{"formula": "Bi₈Te₃", "sg": "R3̄m", "case": "tin substitutional on bismuth (site 1 of 4), with 12.5% tin", "xc": "HSE", "calculated occupied-unoccupied gap [eV]": 0.000}
{"formula": "KHS", "sg": "Pmc2₁", "case": "phosphorus substitutional on sulfur (site 2 of 2), 1-in-8 replacement", "xc": "HSE", "calculated occupied-unoccupied gap [eV]": 1.674, "total magnetization of the cell [μ_B]": 1}
{"formula": "Bi2SbGaTe6", "case": "S substituting for Te (site 5 of 6) in a sheet, 1 in 12", "xc": "HSE", "calculated occupied-unoccupied gap [eV]": 0.949}
{"formula": "Al3PAsSb", "sg": "C2221", "case": "neutral P interstitial, 24-atom cell", "xc": "HSE", "calculated occupied-unoccupied gap [eV]": 0.000}
{"formula": "BeHg₃Te₄", "sg": "Amm2", "case": "bromine substitutional on tellurium (next to 1 Be and 3 Hg), 1-in-16 replacement", "xc": "GGA-PBEsol", "calculated occupied-unoccupied gap [eV]": 0.000}
{"formula": "CaAuP", "sg": "P6₃/mmc", "case": "silicon substitutional on phosphorus, 1-in-8 replacement", "xc": "rSCAN", "calculated occupied-unoccupied gap [eV]": 0.000}
{"formula": "VSe", "sg": "Cmcm", "case": "cobalt substitutional on vanadium, 1-in-16 replacement", "xc": "HISS", "calculated occupied-unoccupied gap [eV]": 2.997, "total magnetization of the cell [μ_B]": 0.000, "largest local spin magnetic moment μ_spin [μ_B]": 2.696}
{"formula": "Ge7Si5", "sg": "Pm", "case": "neutral Si vacancy (site 4 of 5), 24-atom cell", "xc": "r²SCAN", "calculated occupied-unoccupied gap [eV]": 0.000}
{"formula": "SnSi4C", "sg": "P3m1", "case": "N substituting for C, 1 in 4", "xc": "mBJ", "calculated occupied-unoccupied gap [eV]": 0.000}
{"formula": "GaAl₅As₄Sb₂", "sg": "P3m1", "case": "neutral arsenic monovacancy (site 3 of 4), 48-site supercell", "xc": "r2SCAN+rVV10", "remark": "doubtful: the moment doesn't fit the electron count, so bands are partly filled on this k-mesh", "calculated occupied-unoccupied gap [eV]": 0.000}
{"formula": "Si2CN4", "sg": "Aea2", "case": "Rh substituting for Si, 6.25% Rh", "xc": "r2SCAN+D3(BJ)-ATM", "calculated occupied-unoccupied gap [eV]": 0.708}
{"formula": "In₇P₂As₂Sb₃", "sg": "R3m", "case": "gallium substitutional on indium (site 6 of 7), with 14.3% gallium", "xc": "r2SCAN+SOC", "calculated occupied-unoccupied gap [eV]": 0.000}
{"formula": "ordered In₀.₆₂₅Ga₀.₃₇₅As", "sg": "Pm", "case": "neutral indium self-interstitial, 32-site supercell", "xc": "GGA-PBEsol", "calculated occupied-unoccupied gap [eV]": 0.000}
{"formula": "BaNCOI", "sg": "Pnma", "case": "arsenic substitutional on carbon, 1-in-8 replacement", "xc": "DD-RSH-CAM", "calculated occupied-unoccupied gap [eV]": 3.150, "total magnetization of the cell [μ_B]": 1, "largest local spin magnetic moment μ_spin [μ_B]": 0.483}
{"formula": "chalcopyrite CdGeAs₂", "sg": "I4̄2d", "case": "magnesium substitutional on germanium, 1-in-8 replacement", "xc": "GGA-PBEsol", "calculated occupied-unoccupied gap [eV]": 0.000}
{"formula": "HgSe", "sg": "P4₂/mnm", "case": "lithium substitutional on mercury, 1-in-16 replacement", "xc": "r²SCAN", "calculated occupied-unoccupied gap [eV]": 0.000}
{"formula": "In₇AlAs₅Sb₃", "sg": "Pm", "case": "neutral indium-on-arsenic antisite defect (site 3 of 5), 32-site supercell", "xc": "PBEsol+D3(BJ)", "calculated occupied-unoccupied gap [eV]": 0.000}
{"formula": "antiperovskite Ba3SnO", "sg": "Pm-3m", "case": "Si substituting for Sn, 1 in 7", "xc": "HSE", "calculated occupied-unoccupied gap [eV]": 0.000}
{"formula": "Ca2Al2O5", "sg": "Ima2", "case": "Rh substituting for Al (4-fold site), 1 in 8", "xc": "HSE", "calculated occupied-unoccupied gap [eV]": 2.042, "total magnetization of the cell [μ_B]": 2, "largest local spin magnetic moment μ_spin [μ_B]": 1.160}
{"formula": "Cd₃HgS₃Te", "sg": "Pmm2", "xc": "PBEsol+D3(BJ)", "calculated occupied-unoccupied gap [eV]": 0.040}
{"formula": "TaNb5P6", "sg": "C2", "case": "Se substituting for P (site 1 of 4), 1 in 18", "xc": "HSE", "calculated occupied-unoccupied gap [eV]": 0.000}
{"formula": "In3GaSe4", "sg": "P-1", "case": "Cd substituting for In (site 3 of 3), 1 in 12", "xc": "rVV10", "remark": "doubtful: the moment doesn't fit the electron count, so bands are partly filled on this k-mesh", "calculated occupied-unoccupied gap [eV]": 0.000}
{"formula": "beta-HgS", "sg": "F-43m", "case": "Rh substituting for Hg, 1 in 16", "xc": "DFT-LDA", "remark": "doubtful: the moment doesn't fit the electron count, so bands are partly filled on this k-mesh", "calculated occupied-unoccupied gap [eV]": 0.000}
{"formula": "Sr₃NBi", "sg": "P6₃/mmc", "case": "phosphorus substitutional on nitrogen, 1-in-6 replacement", "xc": "optPBE-vdW", "calculated occupied-unoccupied gap [eV]": 0.127}
{"formula": "In₃Ga₂AlGeSb₅", "sg": "C2", "case": "short dopant–dopant distance", "xc": "GGA-PBEsol", "calculated occupied-unoccupied gap [eV]": 0.000}
{"formula": "NiB₂O₄", "sg": "C2/c", "case": "bromine substitutional on oxygen (site 1 of 2), with 6.25% bromine", "xc": "optB88-vdW", "remark": "not the ground state", "calculated occupied-unoccupied gap [eV]": 0.607}
{"formula": "RbKAuSb", "sg": "Amm2", "case": "nickel substitutional on gold, 1-in-8 replacement", "xc": "GGA-PBEsol", "calculated occupied-unoccupied gap [eV]": 0.000}
{"formula": "V₂AlF₉", "sg": "P3̄m1", "xc": "HISS", "calculated occupied-unoccupied gap [eV]": 4.521, "largest local spin magnetic moment μ_spin [μ_B]": 1.665}
{"formula": "WMo3S4Te4", "sg": "Cm", "case": "neutral Te vacancy (site 1 of 4), 24-atom cell", "xc": "r2SCAN0", "remark": "doubtful: the run may have ended in a false, metastable or unconverged electronic or spin state", "calculated occupied-unoccupied gap [eV]": 0.000, "total magnetization of the cell [μ_B]": 0.500, "largest local spin magnetic moment μ_spin [μ_B]": 0.657}
{"formula": "In₇GaSe₄S₄", "sg": "P1", "case": "tellurium substitutional on selenium (site 1 of 4), 1-in-8 replacement", "xc": "rVV10", "calculated occupied-unoccupied gap [eV]": 0.169}
{"formula": "B₈N₃P₄As", "sg": "Pmm2", "case": "aluminum substitutional on boron (site 1 of 6), 1-in-32 replacement", "xc": "r2SCAN+rVV10", "calculated occupied-unoccupied gap [eV]": 0.178}
{"formula": "laitakarite (Bi4Se3)", "sg": "R-3m", "case": "Zr substituting for Bi (6-fold site), 1 in 16", "xc": "HSE06+D3(BJ)", "calculated occupied-unoccupied gap [eV]": 0.000}